Simulation summary

Crystal  Symmetry  Theory  VBM offset between the two spin channels [eV]  Energy of the other spin channel's band edge above the conduction band minimum [eV]
Ca2MgCr2O8·2H2O  P-1  r2SCAN+U  2.18  0.85
lacunar spinel GaMo4S8  F-43m  r²SCAN  0.09  1.03
EuTiF6  Fm-3m  r²SCAN  5.39  0.47
SrMn(SO4)2  R-3  r2SCAN+U  1.33  0.16
BaEuAl4O8  P-31m  r²SCAN  4.95  0.15
Mn2Fe3Ti(PO4)6  P1  r2SCAN+U  0.55  2.12
NiNb2O6  Pbcn  r2SCAN+U  0.29  0.37
Pa2IBr8  C2/m  r2SCAN+rVV10  1.80  0.49
K4YNp3S8  R-3m  r2SCAN+rVV10  2.21  0.38
Na4CuTeO6  C2/c  r2SCAN+U  0.29  0.54
LaMgCrSnO6  Pc  r2SCAN+U  1.23  0.44
Cs2AgCeI6  Fm-3m  r2SCAN+U  0.28  0.90